{"compound": "beta-Si₃N₄ (0001) with 6.0 OH and 6.0 NH groups per nm²", "system": "reaction O-H* + Ru(EtCp)(NC4H4) → O-Ru(EtCp)* + pyrrole (Ru(EtCp)(NC4H4) = (ethylcyclopentadienyl)(pyrrolyl)ruthenium), 1.50 nm² periodic slab model", "method": "r2SCAN+rVV10", "remark": "the slab has a lower form", "Bader charge of the reacting O atom at the transition state [e]": -1.57, "Bader charge of the reacting H atom at the transition state [e]": 0.49, "Bader charge of the reacting Ru atom at the transition state [e]": 0.75, "Bader charge of the reacting N atom at the transition state [e]": -1.23}
{"compound": "porous low-k organosilicate glass (SiCOH) with two methyl groups per three Si atoms (simulated as Si₂₇C₁₈O₄₅H₅₄)", "system": "reaction Si-O + HF → Si-F + H-O of one molecule with one Si-O bond, at one 1.63 Å bond picked for a low product, with the attacked Si bonded to 3 O and 1 C, and the leaving O to 2 Si at an angle of 138° to the bond, in the product", "method": "r2SCAN+rVV10", "remark": "the glass is a bond-switching model", "Bader effective charge of the Si being attacked [e]": 3.15, "Bader charge q(O) of the leaving atom [e]": -1.46, "Bader charge of the fluorine from the molecule [e]": -0.85, "q_Bader(transferred H) [e]": 0.66}
{"compound": "In-Ga-Zn oxide (amorphous, 5:1:6 metal atomic ratio)", "system": "O atom (bonded to 1 In and 3 Zn at 1.90 to 2.25 Å), defect-free quenched configuration #2", "method": "r²SCAN", "remark": "such values missed their lab check; a learned potential made the glass", "C_Q(¹⁷O) [MHz]": -1.39, "η (EFG)": 0.76}
{"compound": "interstitial H in amorphous In-Ga oxide (In:Ga = 1:2)", "system": "180-atom sample no. 5, Fermi level at the conduction band minimum, against ½H2", "method": "HSE06 (relaxed in HSE06)", "remark": "a learned potential made the glass; the activation energy is too high, to judge by measurements", "sum of the lowest formation energy and the long-range migration barrier, charge +1 [eV]": 0.65}
{"compound": "the gas-phase reaction AlMe2Cl + HF → AlMeFCl + CH4", "method": "r2SCAN-D4//PBE0-D3(BJ)", "remark": "not checked against measurements; the reactants first form a complex; the barrier from the reactants' complex may be much higher", "apparent enthalpy barrier of the single step at 298 K, relative to infinitely separated reactants [kJ mol⁻¹]": -37.3}
{"compound": "L10 PtHg", "system": "r²SCAN geometry", "method": "PBEsol + Boltzmann transport with a constant relaxation time", "remark": "the same calculation in r2SCAN missed its lab check on Hall coefficients for a constant mean free path; the mean Hall coefficient's sign depends on the scattering that is assumed", "low-field Hall coefficient R0 for H ∥ a at T = 295 K [×10⁻¹⁰ m³/C]": -0.321, "low-field ordinary RH (295 K, H ∥ c) [×10⁻¹⁰ m³/C]": 1.24, "low-field ordinary Hall constant at 295 K, averaged over field directions (positive if hole-like) [×10⁻¹⁰ m³/C]": 0.199}
{"compound": "clean a-InGaZnO₄ slab", "system": "surface O atom (bonded to Ga, and to C of the adsorbate; 0.3 Å below the adsorbate-free surface's top heavy atom) beside reacted CF2 (split into CF (on Ga and O) and F (on Ga and Zn)), 0.86 nm⁻² coverage", "method": "r2SCAN ΔSCF on r2SCAN+rVV10 geometries", "remark": "its lab check passed, but had no case like this; one small patch, and a learned potential made the glass; other products may be lower", "initial-state part of BE(O 1s) − BE(substrate O 1s) [eV]": 2.55}
{"compound": "In-Ga-Zn oxide (amorphous, 4:2:3 metal atomic ratio)", "system": "O atom (bonded to 3 In and 1 Ga; 3.26 Å from the defect) at an O vacancy holding one H (charge +1; as H on metal; the missing O was bonded to 2 In and 2 Zn; nearest metals In at 2.0 Å, Zn at 2.2 Å, In at 2.3 Å, Zn at 2.6 Å and In at 3.4 Å)", "method": "HSE06 on r2SCAN geometries", "remark": "such values missed their lab check; a learned potential made the glass", "C_Q(¹⁷O) [MHz]": 2.98}
{"compound": "Si(100)-(2×1):H with one H bonded to each Si of every dimer", "system": "band of the symmetric C-H stretch of CH2 bonded to C and N (one mode per cell) at the reacting site after the step Si-H* + Hf(NEtMe)4 → Si-Hf(NEtMe)3* + HNEtMe, slab model with a cell area of 1.2 nm²", "method": "GGA-PBEsol", "remark": "not checked against measurements; the product may have lower forms; rough, from few k-points", "infrared band strength per cell, summed over the two in-plane axes [km/mol]": 44}
{"compound": "Co/Si-terminated CoSi(100) with adsorbed SiH₂F₂", "method": "detailed balance with unit sticking on optB88-vdW//rev-vdW-DF2", "remark": "the same calculation in rev-vdW-DF2 missed its lab check on binding energies; some starts fell apart, so it may be short-lived", "log10 k_des(200 °C) in s⁻¹": 4.4, "log10 k_des(300 °C) in s⁻¹": 6.4, "log10 k_des(400 °C) in s⁻¹": 7.8}
{"compound": "bilayer of a-Al₂O₃ on top of a-SiO₂", "system": "Al atom (bonded to 3 O at 1.77 to 1.78 Å and 1 Si at 2.39 Å; 1.6 Å from the defect's centre; 2.0 Å into the amorphous Al2O3 from the interface) at an O vacancy (charge 0; 0.6 Å into the amorphous Al2O3 from the interface) in a stack", "method": "PBEsol ΔSCF on HSE06 geometries", "remark": "atoms' shifts narrowly missed their lab check; one small model of the interface; the frozen core made Al's shifts 12% off in test molecules", "Al 2p core-level shift with respect to the mean binding energy in the interior of a-Al₂O₃ without the defect [eV]": -0.91, "initial-state term of the Al 2p XPS chemical shift, measured from the mean peak position within the amorphous Al₂O₃ layer of the model without the defect [eV]": -0.63, "final-state relaxation component of the aluminum 2p photoemission shift from the average line inside the amorphous Al₂O₃ before the defect is introduced [eV]": -0.28}
{"compound": "α-cristobalite SiO₂(101) with 4.9 Q³ silanols/nm²", "system": "O atom (in C7H11HfO2; bonded to C and Hf; accepting an H bond from O) of the adsorbed product of the step O-Hf(MeCp)2(OMe)* + H2O → O-Hf(MeCp)(OH)(OMe)* + MeCpH (earlier: Hf(MeCp)2Me(OMe) binds at O-H and loses Me as CH4), 0.61 nm⁻² coverage", "method": "r2SCAN ΔSCF on r2SCAN+rVV10 geometries", "remark": "not checked against measurements; the product may have lower forms", "core-level O 1s binding-energy shift (relative to O bonded to C and Hf in gaseous Hf(MeCp)2Me(OMe)) [eV]": 0.84, "initial-state part of the O 1s shift (relative to O bonded to C and Hf in gaseous Hf(MeCp)2Me(OMe)) [eV]": 1.30, "final-state (screening) part of the O 1s shift (relative to O bonded to C and Hf in gaseous Hf(MeCp)2Me(OMe)) [eV]": -0.46}
{"compound": "RuAl(110) (clean surface)", "system": "C atom (bonded to 3 H and C) of intact adsorbed Pt(MeCp)Me3, 1.00 nm⁻² coverage", "method": "PBEsol ΔSCF on r2SCAN+rVV10 geometries", "remark": "its lab check passed, but had no case like this; partly dissociated, with a bond stretched by over 18%; at best metastable, as a reacted form is lower", "binding energy of the C 1s photoemission line (zero at the Fermi level, calibrated using one measured line) [eV]": 284.69}
{"compound": "chlorine–iron neutral-atom pair in isolation", "system": "minimum-energy electronic state among those found", "method": "scalar-relativistic r2SCAN", "ε_HOMO(R = 1.1 Å) [eV]": -5.12, "ε_HOMO(R = 1.2 Å) [eV]": -5.29, "ε_HOMO(R = 1.3 Å) [eV]": -5.14, "ε_HOMO(R = 1.4 Å) [eV]": -4.79, "ε_HOMO(R = 1.5 Å) [eV]": -4.58, "ε_HOMO(R = 1.6 Å) [eV]": -4.46}
{"compound": "amorphous In-Ga-Zn oxide (In:Ga:Zn = 1:1:4)", "system": "Ga atom (bonded to 4 O; 3.32 Å from the defect) at interstitial H (charge -1; as H on metal; nearest metals Zn at 1.7 Å, In at 1.8 Å, Zn at 2.6 Å, Ga at 3.2 Å and Zn at 3.2 Å)", "method": "HSE06 on r2SCAN geometries", "remark": "such values missed their lab check; a learned potential made the glass; usually not the lowest form at this charge; the sign means little, as η is near 1", "quadrupole interaction constant C_Q of the ⁷¹Ga nucleus [MHz]": -14.3}
{"compound": "vanadium–iron neutral-atom pair in isolation", "system": "most stable electronic state found, E = 0 for the dissociated atoms", "method": "scalar-relativistic CCSD(T)", "remark": "not checked against measurements", "interaction energy at a separation of 0.25 Å [eV]": 6740.6, "interaction energy at a separation of 0.3 Å [eV]": 4309.5, "interaction energy at a separation of 0.35 Å [eV]": 2898.0, "interaction energy at a separation of 0.4 Å [eV]": 2044.3, "interaction energy at a separation of 0.45 Å [eV]": 1490.4, "interaction energy at a separation of 0.5 Å [eV]": 1062.9}